First-principles data

Sn0.09375Si0.90625/Ge0.40625Si0.59375 heterostructure grown on Si0.75Ge0.25(001) / HSE06 + SOC / CBM of the second layer relative to the first layer 0.169 eV / VBM of the first layer relative to the second layer -0.036 eV / computed bandgap of the first layer 0.818 eV / computed bandgap of the second layer 0.951 eV
β-Al0.75Ga1.25O3/β-Al0.75In0.25GaO3 on β-Ga2O3(001) / a dielectric-dependent hybrid + SOC / CBM of the second layer relative to the first layer -0.207 eV / computed bandgap of the first layer 5.714 eV / computed bandgap of the second layer 5.496 eV
BaTiO3/KNbO3 on KNbO3(001) / a dielectric-dependent hybrid + SOC (remark: this method failed a lab check: barrier for electrons) / CBM of the second layer relative to the first layer -0.438 eV
AlN/Al0.125Ga0.875N on GaN(0001) / HSE06 + SOC / CBM of the second layer relative to the first layer -1.216 eV / computed bandgap of the first layer 5.080 eV / computed bandgap of the second layer 3.466 eV
β-In0.25Al0.75GaO3/β-Ga2O3 heterostructure grown on β-Ga2O3(001) / a dielectric-dependent hybrid + SOC / CBM of the second layer relative to the first layer -0.443 eV / computed bandgap of the first layer 5.496 eV / computed bandgap of the second layer 5.041 eV
Mg0.1875Zn0.8125Te/MgTe0.5Se0.5 heterostructure grown on MgTe0.5Se0.5(001) / HSE06 + SOC / CBM of the second layer relative to the first layer 0.042 eV / VBM of the first layer relative to the second layer 0.866 eV / computed bandgap of the first layer 2.028 eV / computed bandgap of the second layer 2.937 eV
GaAs0.625P0.375/ZnS0.0625Se0.9375 on Ge(110) / HSE06 + SOC (remark: this method failed a lab check: barrier for electrons) / CBM of the second layer relative to the first layer -0.080 eV
InP/In0.6875Ga0.3125As0.375P0.625 on InP(110) / HSE06 + SOC / CBM of the second layer relative to the first layer -0.162 eV / VBM of the first layer relative to the second layer -0.225 eV / computed bandgap of the first layer 1.384 eV / computed bandgap of the second layer 0.997 eV